{"compound": "Al₃In₄Sb₇", "space_group": "Cm", "system": "Se-on-Sb substitution (SeSb) (site 7 of 7), 1 in 21", "method": "HSE06", "calculated gap between filled and empty levels [eV]": 0.000}
{"compound": "CdSiP2", "space_group": "I-42d", "system": "Sb substituting for Si, 1 in 8", "method": "r2SCAN+D3(BJ)", "substitution energy [eV]": 2.35}